Simulation summary

Q: What does r2SCAN+rVV10 give for a (3 1 0)-oriented surface of YCoWO6 (Pna2_1) (NM calculation)?
A: The γ_surf is 1.41 J/m².

Task: estimate the r²SCAN result for a (2 0 -1)-oriented surface of Cu2MgIn2S5 (Cm).
Answer: γ_surf 0.60 J/m²

Task: estimate the r²SCAN result for a (20-21)-oriented surface of Sr2PtIn2As3 (P-6m2).
Answer: γ_surf 0.79 J/m²

Task: estimate the r²SCAN result for a (2 0 1)-oriented surface of CuGaGeSiAs2P2 (P1).
Answer: γ_surf 0.89 J/m²

Task: estimate the r²SCAN result for the (120) surface of Zn2GeSiAs4 (P2221).
Answer: γ_surf 0.77 J/m²

Q: What does r²SCAN give for the (101) surface of LuMgAu2Sn2 (P-4m2)?
A: The γ_surf is 1.12 J/m².

Q: What does r²SCAN give for a (11-20)-oriented surface of InSnTaO6 (P312)?
A: The γ_surf is 1.13 J/m².

Q: What does r2SCAN+rVV10 give for a (1 0 1)-oriented surface of BaAg2Te2 (Pnma)?
A: The γ_surf is 0.59 J/m².